Computed values

At the r²SCAN level, Ti₅Mg₂ in C2/m (+0.75% strain applied along the [010] axis) shows a lattice parameter a of 9.553 Å, a cell parameter along the b axis of 4.123 Å, a c lattice constant of 6.524 Å, a D_calc of 3.762 g cm⁻³, a mean NN distance of 2.880 Å and a d_min(Mg–first shell) of 2.884 Å.
At the GGA-PBEsol level, Cr5Fe3 in Cmmm shows a lattice parameter a of 5.651 Å, a cell parameter along the b axis of 7.926 Å and a c lattice constant of 3.902 Å.
According to GGA-PBEsol, ScTaO₄ (scandium tantalate) in Cmmm (-1% strain applied along the [010] axis) has a lattice parameter a of 6.658 Å, a cell parameter along the b axis of 6.783 Å, a c lattice constant of 3.121 Å, a D_calc of 6.831 g cm⁻³, a mean NN distance of 1.996 Å and a d_min(Sc–first shell) of 2.078 Å.
According to GGA-PBEsol, Co₂Ni₉As in P4/mmm has a lattice parameter a of 3.487 Å, a c lattice constant of 10.49 Å, a D_calc of 9.386 g cm⁻³, a mean NN distance of 2.449 Å, a d_min(Co–first shell) of 2.445 Å and a first-shell Co bond distance (max.) of 2.466 Å.